Formula & Symmetry & Theory & Result \\
\hline
NaUOsO6 & P21 & r2SCAN & signed distance to the hull of all other phases (positive above) 44 meV atom⁻¹ \\
Ca2Ti5O12 & P-1 & r2SCAN & signed distance to the hull of all other phases (positive above) 82 meV atom⁻¹ \\
TlFeF6 & R-3, no. 148 & r2SCAN+U & signed distance to the hull of all other phases (positive above) 25 meV atom⁻¹ \\
AlThSbO6 & P312, no. 149 & r2SCAN & signed distance to the hull of all other phases (positive above) 22 meV atom⁻¹ \\
rhodium orthovanadate & P21, no. 4 & r2SCAN & signed distance to the hull of all other phases (positive above) -36 meV atom⁻¹ \\
NaBeSb & P-6m2 & HSEsol & signed distance to the hull of all other phases (positive above) 29 meV atom⁻¹ \\
Ba2TiReO6 & Pmma, no. 51 & r2SCAN+U & signed distance to the hull of all other phases (positive above) 9 meV atom⁻¹ \\
Y3Sc2Al5B20 & Cmmm, no. 65 & r2SCAN & signed distance to the hull of all other phases (positive above) 14 meV atom⁻¹; DOS(E_F) 0.12 per eV per atom \\
KBaRuO4 & C2/m & r2SCAN & signed distance to the hull of all other phases (positive above) 19 meV atom⁻¹ \\
K2CrO3 & Cmcm, no. 63 & r2SCAN & signed distance to the hull of all other phases (positive above) 59 meV atom⁻¹ \\
NeTl2Ca3O4 & P-3m1 & r2SCAN+rVV10 & signed distance to the hull of all other phases (positive above) 17 meV atom⁻¹ \\
V2FePt3 & Cmmm & r2SCAN & signed distance to the hull of all other phases (positive above) 29 meV atom⁻¹; DOS(E_F) 0.59 per eV per atom \\
TlSnSbSe3 & P63, no. 173 & r2SCAN+rVV10 & signed distance to the hull of all other phases (positive above) 49 meV atom⁻¹ \\
Tl7Mn2F11 & Amm2, no. 38 & r2SCAN+U & signed distance to the hull of all other phases (positive above) 40 meV atom⁻¹ \\
cesium monosilicide & C2/c, no. 15 & r2SCAN+rVV10 & signed distance to the hull of all other phases (positive above) 10 meV atom⁻¹ \\
K2MnI6 & P21/c, no. 14 & r2SCAN+U+rVV10 & signed distance to the hull of all other phases (positive above) 95 meV atom⁻¹ \\
V2ReO6 & P42/mnm, no. 136 & r2SCAN & signed distance to the hull of all other phases (positive above) 15 meV atom⁻¹; DOS(E_F) 0.34 per eV per atom \\
Na2CoH5 & P4/mmm & r2SCAN & signed distance to the hull of all other phases (positive above) 25 meV atom⁻¹ \\
HfNb3Ge & I4/mmm & r2SCAN & signed distance to the hull of all other phases (positive above) 61 meV atom⁻¹; DOS(E_F) 0.79 per eV per atom \\
CaH(NH2) & I41md & r2SCAN & signed distance to the hull of all other phases (positive above) 47 meV atom⁻¹ \\
KCr3S5 & C2/m & r2SCAN & signed distance to the hull of all other phases (positive above) 19 meV atom⁻¹ \\
LiCaSbO4 & P2/m & r2SCAN & signed distance to the hull of all other phases (positive above) 96 meV atom⁻¹ \\
AuScO2 & P63/mmc & r2SCAN+rVV10 & signed distance to the hull of all other phases (positive above) 26 meV atom⁻¹ \\
RbBr5 & P4bm, no. 100 & r2SCAN+rVV10 & signed distance to the hull of all other phases (positive above) 15 meV atom⁻¹ \\
LiTi2Cl6 & P-1, no. 2 & r2SCAN+U+rVV10 & signed distance to the hull of all other phases (positive above) 37 meV atom⁻¹ \\
MgCoO2 & C2/c, no. 15 & r2SCAN+U & signed distance to the hull of all other phases (positive above) 2 meV atom⁻¹ \\
PtTeBr & P42/mmc, no. 131 & r2SCAN+rVV10 & signed distance to the hull of all other phases (positive above) -55 meV atom⁻¹ \\
Ag3NiF6 & P21/c, no. 14 & r2SCAN+U & signed distance to the hull of all other phases (positive above) 9 meV atom⁻¹ \\
Li2HgSiO4 & I-42m, no. 121 & r2SCAN & signed distance to the hull of all other phases (positive above) 22 meV atom⁻¹ \\
Mg2Ni5CuB & I4/mmm, no. 139 & r2SCAN & signed distance to the hull of all other phases (positive above) 19 meV atom⁻¹ \\
FeCo5Pt2 & P4/mmm, no. 123 & r2SCAN & signed distance to the hull of all other phases (positive above) 41 meV atom⁻¹; DOS(E_F) 0.71 per eV per atom \\
Fe3V3O10 & P-1 & r2SCAN+U & signed distance to the hull of all other phases (positive above) 19 meV atom⁻¹ \\